DFT results

r2SCAN with spin-orbit coupling, self-consistent gives iron platinum (Imma) a MAE per unit volume K in r2SCAN with self-consistent spin-orbit coupling of 9.48 MJ/m³ and a self-consistent r2SCAN magnetic anisotropy energy per magnetic atom of 1.646 meV. r2SCAN with spin-orbit coupling, self-consistent gives SrMnBi2 intermetallic (I4/mmm) a MAE per unit volume K in r2SCAN with self-consistent spin-orbit coupling of 1.61 MJ/m³ and a self-consistent r2SCAN magnetic anisotropy energy per magnetic atom of 1.234 meV.